Crystal & Case & Method & Remark & Gibbs energy of the reactant complex relative to the separated reactants (25 °C) [kJ/mol] & Gibbs energy of the first transition state relative to the separated reactants (Si-O forms, 25 °C) [kJ/mol] & Gibbs energy of the first intermediate relative to the separated reactants (adduct, 25 °C) [kJ/mol] & Gibbs energy of the second intermediate relative to the separated reactants (adduct, 25 °C) [kJ/mol] & Gibbs energy of the third intermediate relative to the separated reactants (adduct, 25 °C) [kJ/mol] & Gibbs energy of the fourth intermediate relative to the separated reactants (adduct, 25 °C) [kJ/mol] \\
\hline
the aqueous cleavage of the Si-N bond of Si(NH2)2F-N(SiH3)2 (a cluster model of silicon nitride) by water (helped by NH3) & 3 further explicit waters, etchant at 1 mol/L, associative path & PBE0-D3(BJ)/SMD//B3LYP-D4 & this method missed its lab check & 23.2 & 45.6 & 34.3 & 22.1 & -10.8 & 30.0 \\